{"compound": "MgFe4(PO4)4", "space_group": "P-1, No. 2", "method": "r2SCAN+U", "mean Bader charge (Mg) [e]": 1.78, "mean Bader charge (Fe) [e]": 1.75, "mean Bader charge (P) [e]": 3.88, "mean Bader charge (O) [e]": -1.52}
{"compound": "Ti2RhPtGa2", "space_group": "P-6m2", "method": "r2SCAN meta-GGA", "mean Bader charge (Ti) [e]": 1.34, "mean Bader charge (Rh) [e]": -1.29, "mean Bader charge (Pt) [e]": -1.60, "mean Bader charge (Ga) [e]": 0.11}